## interstitial O in amorphous InGaZnO4 of low density (5.24 g/cm³), at a site where it rests at charge 0 as a peroxide ion, with O bonded to Zn at 1.96 Å, Zn at 2.10 Å, In at 2.23 Å, and O bonded to Zn at 2.01 Å, In at 2.32 Å
HSE06 results
remark: a learned potential made the glass; not checked against measurements, and a related check on crystals missed; a single hole may be bound too weakly; one site in one model
defect correlation energy U_eff: -0.69 eV

## an As vacancy near the interface of Al2O3 on cation-terminated In0.5Ga0.5As(001), 4.8 Å into the In0.5Ga0.5As from interface 2, the lower cation-terminated (001) face of In0.5Ga0.5As against Al2O3, at a site bonded to 2 Ga + 2 In
r2SCAN results
remark: one site in one model; the defect moves or rebonds away from this site; includes a wider rearrangement of the stack; not converged with the cell's size; the same calculation in HSE06 missed its lab check
effective Hubbard correlation energy U of the defect at charge -2: -0.12 eV

## O interstitial defect in amorphous In2O3, site relaxing to a peroxide at q = 0, d(O–In) = 2.13, 2.32 Å on the first O and 2.18, 2.20, 2.47 Å on the second
HISS results
remark: a learned potential made the glass; not checked against measurements, and a related check on crystals missed; a single hole may be bound too weakly; one site in one model
defect correlation energy U_eff: 0.30 eV

## an interstitial O2 molecule in amorphous In-Zn oxide (In:Zn = 2:1), at a site beside a void where it rests at charge 0 as a triplet O2 molecule, with O bonded to no metal, and O bonded to no metal
HSE06 results
remark: a learned potential made the glass; not checked against measurements, and a related check on crystals missed; one site in one model
defect correlation energy U_eff: 0.61 eV

## amorphous gallium zinc oxide (5:1 Ga:Zn) with one O replaced by N, on a threefold-coordinated O site with Ga (1.81, 1.84 Å) and Zn (2.08 Å) neighbors in the pristine host
HISS results
remark: a learned potential made the glass; not checked against measurements, and a related check on crystals missed; a single hole may be bound too weakly; one site in one model
defect correlation energy U_eff: 0.60 eV

## N on O's site in amorphous In-Ga-Zn oxide (In:Ga:Zn = 1:1:4), mean over sites
HISS results
remark: a learned potential made the glass; not checked against measurements, and a related check on crystals missed; a single hole may be bound too weakly
defect correlation energy U_eff: 0.52 eV

## N_O defect in amorphous Ga2O3, in place of an O atom that had three Ga nearest neighbors at 1.86, 1.86 and 1.91 Å
HISS results
remark: a learned potential made the glass; not checked against measurements, and a related check on crystals missed; a single hole may be bound too weakly; one site in one model; includes a lasting rearrangement of the glass
defect correlation energy U_eff: -0.99 eV

## interstitial H near SiO2 on Si-strained Si0.75Ge0.25(001), site in a-SiO2 at 2.0 Å from interface no. 2, bound to 1 O in the +1 state and to 1 H in the -1 state
r2SCAN results
remark: one site in one model; the defect moves or rebonds away from this site; its depth differs with its charge; the same calculation in HSE06 missed its lab check
effective Hubbard correlation energy U of the defect at charge 0: 0.05 eV

## a Si dangling bond (backed by two Si and one O) near the interface of ZrO2/SiO2 on Si(001), 0.6 Å into the Si from interface 1, the upper (001) face of Si against SiO2
HSE06 results
remark: one site in one model; this method failed its lab check
effective Hubbard correlation energy U of the defect at charge 0: 0.94 eV

## N on O's site in amorphous In-Ga-Zn oxide (In:Ga:Zn = 2:1:1), at an O site originally bonded to Ga at 1.83 Å, Ga at 1.84 Å, Zn at 2.03 Å
HISS results
remark: a learned potential made the glass; not checked against measurements, and a related check on crystals missed; a single hole may be bound too weakly; one site in one model
defect correlation energy U_eff: -0.04 eV

## interstitial C near the interface of SiO2 on the polar faces of 4H-SiC, 0.6 Å into the amorphous SiO2 from interface 2, the C face, (000-1), of 4H-SiC against SiO2, bonded to 1 C + 2 O at charge +2, bonded to 1 C + 1 H + 1 O + 1 Si at charge -2
r2SCAN results
remark: one site in one model; includes a wider rearrangement of the stack; the defect moves or rebonds away from this site; the same calculation in HSE06 missed its lab check
effective Hubbard correlation energy U of the defect at charge -1: 0.22 eV

## H interstitial near the amorphous HfO2/amorphous Al2O3 interface, site in a-Al2O3 at 0.3 Å from interface no. 2, bound to 1 O in the +1 state and to 2 Hf in the -1 state
r2SCAN results
remark: one site in one model; not converged with the cell's size; its depth differs with its charge; the same calculation in HSE06 missed its lab check
effective Hubbard correlation energy U of the defect at charge 0: -3.52 eV

## nitrogen incorporated in place of oxygen in an amorphous oxide of In, Ga and Zn in the atomic ratio 10:1:1, mean over 3 sites with 4 In around the replaced O
HSE06 results
remark: a learned potential made the glass; not checked against measurements, and a related check on crystals missed; a single hole may be bound too weakly
defect correlation energy U_eff: -0.40 eV

## SiO2/Si(001) (model 2), Si dangling bond (backed by three Si, a centre of the Pb family) near the interface, 1.1 Å on the silicon side of interface no. 1
r2SCAN results
remark: one site in one model; the same calculation in HSE06 failed its lab check
effective Hubbard correlation energy U of the defect at charge 0: 1.00 eV

## H interstitial near the amorphous HfO2/amorphous SiO2 interface, site in a-SiO2 at 0.4 Å from interface no. 2, bound to 1 O in the +1 state and to 1 Si in the -1 state
TASK results
remark: one site in one model; the H stays a proton, with its electrons on the stack's own atoms; not converged with the cell's size; its depth differs with its charge; the same calculation in HSE06 missed its lab check
effective Hubbard correlation energy U of the defect at charge 0: -3.10 eV

## As_In near the Al2O3/In-terminated InAs(001) interface, 6.8 Å into the InAs from interface 1, the upper cation-terminated (001) face of InAs against Al2O3, at a site bonded to 4 As
HSE06 results
remark: one site in one model; this method missed its lab check
effective Hubbard correlation energy U of the defect at charge +1: 0.07 eV

## O interstitial near the amorphous Al2O3/amorphous InGa3Zn2O8 interface, host a-Al2O3, depth from interface 2: 2.9 Å, bonded neighbors: 4 Al at q = +2, 3 Al at q = -2
TASK results
remark: one site in one model; the defect moves or rebonds away from this site; the same calculation in HSE06 missed its lab check
effective Hubbard correlation energy U of the defect at charge +1: -0.56 eV

## amorphous indium zinc oxide (1:2 In:Zn) with one O replaced by N, original local environment of the O site: 2 Zn at 2.00 and 2.09 Å, 2 In at 2.08 and 2.09 Å
DD-PBE0 results
remark: a learned potential made the glass; not checked against measurements, and a related check on crystals missed; a single hole may be bound too weakly; one site in one model; may include the glass's own relaxation; includes a lasting rearrangement of the glass
defect correlation energy U_eff: -0.54 eV

## V_O defect in the interface region of a-SiO2 on a-InGaZnO4, z = 1.3 Å into a-InGaZnO4 (z = 0 at interface 1), bonding neighbors: 1 Ga, 2 In
r2SCAN results
remark: one site in one model; not converged with the cell's size; a lower structure may be missing; the same calculation in HSE06 missed its lab check
effective Hubbard correlation energy U of the defect at charge +1: -1.32 eV

## O2_i molecule in a-In-Ga-Zn-O at an In:Ga:Zn atomic ratio of 5:1:3, site next to a void, relaxing at q = 0 to triplet O2 with no O–metal bonds
HSE06 results
remark: a learned potential made the glass; not checked against measurements, and a related check on crystals missed; one site in one model
defect correlation energy U_eff: 0.40 eV

## interstitial H in the near-interface region of a pseudomorphic Al0.25Ga0.75N/GaN(0001) heterostructure, 2.7 Å into the GaN from interface 1, the Ga face, (0001), of GaN against Al0.25Ga0.75N, bonded to 1 Ga + 1 N at charge +1, bonded to 3 Ga at charge -1
HSE06 results
remark: one site in one model; this method missed its lab check
effective Hubbard correlation energy U of the defect at charge 0: -1.67 eV

## O interstitial near the amorphous Al2O3/amorphous InGaZnO4 interface, 5.0 Å from interface 2 in a-Al2O3, coordinated by 2 Al and 1 O in the 0 charge state and by 3 Al in the -2 charge state
HISS results
remark: one site in one model; not converged with the cell's size; the same calculation in HSE06 missed its lab check
effective Hubbard correlation energy U of the defect at charge -1: -0.78 eV

## Si vacancy near the interface of pseudomorphic Si0.75Ge0.25 on Si(001), 0.7 Å on the Si side of interface 1, site bonded to 4 Si atoms
HISS results
remark: one site in one model; a nearby site is lower; a lower state of another sort isn't counted; the same calculation in HSE06 missed its lab check
effective Hubbard correlation energy U of the defect at charge +1: 0.34 eV
effective Hubbard correlation energy U of the defect at charge 0: 0.40 eV
effective Hubbard correlation energy U of the defect at charge -1: 0.25 eV

## N on O's site in amorphous In-Ga-Zn oxide (In:Ga:Zn = 4:2:3), at an O site originally bonded to Zn at 1.90 Å, In at 2.05 Å, In at 2.19 Å
DD-PBE0 results
remark: a learned potential made the glass; not checked against measurements, and a related check on crystals missed; a single hole may be bound too weakly; one site in one model; may include the glass's own relaxation
defect correlation energy U_eff: -0.18 eV